Simulation summary

A freestanding sheet of Se2 Te1 in R-3m, No. 166 (5-layer stack) was studied in HISS, where its electron affinity equals 5.2 eV.
A sheet of Mo2SSe2Te was studied in DFT-HSE06 (remark: doubtful), where its electron affinity equals 4.0 eV.
Within HSE06+D3, a freestanding sheet of Pt1 Se4 Ti1 in C2/m, No. 12 (2-layer stack) is found to have an electron affinity of 4.7 eV.
A (1 1 0)-oriented surface of Cd1 K1 O2 Rb1 in I4mm, No. 107 (d_slab = 11.3 Å) was studied in DFT-PBEsol, where its electron affinity equals 2.2 eV.
The (110) surface of CsRb4Br5 in I4/mmm (6.9 Å film) was studied in mBEEF, where its electron affinity equals 1.3 eV.
A (11-20)-oriented surface of Al5 P1 Sb4 in R3m, No. 160 (d_slab = 6.4 Å) was studied in DFT-r2SCAN, where its electron affinity equals 4.9 eV.
Within DFT-r2SCAN, a (0 1 0)-oriented surface of Ge1 O4 Si1 in Cmmm, No. 65 (d_slab = 9.2 Å) is found to have an electron affinity of 5.0 eV.
A slab cut parallel to the (100) plane of Ag1 Ga1 S4 Zn2 (thickness ≈ 11 Å, indexed as {110} in the underlying tetragonal cell, O substituted for the outermost S) was studied in DFT-PBEsol, where its electron affinity equals 4.7 eV.
Within DFT-HSE06, a slab cut parallel to the (11-20) plane of Al2 As2 In1 N1 (approximately 8 Å thick, indexed in the ordered unit cell, with P on the outermost As sites) is found to have an electron affinity of 4.2 eV.
Within GAM, the (110) surface of K2MnHgCl6 in P-1 (14.4 Å film) (remark: not the ground state) is found to have an electron affinity of 4.1 eV.
A (1 1 0)-oriented surface of H1 La1 O1 in F-43m, No. 216 (d_slab = 11.9 Å) was studied in r²SCAN+rVV10, where its electron affinity equals 1.0 eV.
A (11-20)-oriented surface of Cs1 F6 Fe1 Ga1 in P312, No. 149 (d_slab = 8.1 Å) was studied in HISS, where its electron affinity equals 2.1 eV.
The (010) surface of TlInF3 in C2/m (8.7 Å film) was studied in DFT-HSE06, where its electron affinity equals 2.9 eV.
Within DFT-r2SCAN, the (110) surface of Li2CdGeS4 in Pmn21 (10.2 Å film) is found to have an electron affinity of 3.1 eV.
Within DFT-r2SCAN, a (11-20)-oriented surface of Al1 B1 N2 in R3m, No. 160 (d_slab = 5.7 Å) is found to have an electron affinity of 2.3 eV.
Within PBEsol+D3, a (0 1 0)-oriented surface of K2 Pb1 Se1 Te1 in P21/m, No. 11 (d_slab = 13.5 Å) is found to have an electron affinity of 2.7 eV.